DFT results

MACE-MPA-0 (machine-learned potential) predicts that Ba2NaAgCu2O4 (P-1) (remark: doubtful: the cell and its end members may not have kept one structure) has an excess enthalpy over a mechanical mixture of C2/c BaAgCuO2 and C2/c BaNaCuO2 of -20.14 meV per atom.